- ZB InP, point defect Rh(In), net spin 0 μB at charge +2 and 1 μB at charge +1: HSE06 (remark: such barriers missed their lab check, and real ones can be far lower) Marcus capture barrier (electron capture at charge +2) 1.38 eV, classical capture barrier from the configuration-coordinate curves (hole capture at charge +1) 0.00 eV, Marcus capture barrier (hole capture at charge +1) 0.00 eV
- 4H-SiC in P63mc, Mg on Si's site next to Mg on Si's site, on the quasi-cubic site of Si and the quasi-cubic site of Si, net spin 2 μB at charge -2 and 1 μB at charge -3: DD-r²SCAN (remark: the spin is unsure; the pair isn't bound at some charges; such barriers missed their lab check, and real ones can be far lower) Marcus capture barrier (electron capture at charge -2) 1.88 eV, Marcus capture barrier (hole capture at charge -3) 1.15 eV
- cubic BAs in F-43m, Cu on B's site, net spin 2 μB at charge 0 and 1 μB at charge -1: HISS (remark: the spin is unsure; such barriers missed their lab check, and real ones can be far lower) Marcus capture barrier (hole capture at charge -1) 0.29 eV
- zinc blende GeSi in #216, nearest-neighbor V(Ge)–V(Ge) pair, an ordered alloy, net spin 0 μB at charge 0 and 1 μB at charge -1: HISS (remark: the same atoms are lower as another defect; the spin is unsure; may be a broken-symmetry spin state; other motions may carry the capture; such barriers missed their lab check, and real ones can be far lower) Marcus capture barrier (electron capture at charge 0) 0.19 eV